Calculated properties

Calculations on V_O^{0} (site 6 of 8) in Al2 Ge1 Mg3 O8 [Cm, no. 8] (28-atom supercell) with DFT-r2SCAN yield a calculated widest band gap in the vicinity of the Fermi level of 2.129 eV and a calculated highest occupied to lowest unoccupied eigenvalue gap of 1.122 eV.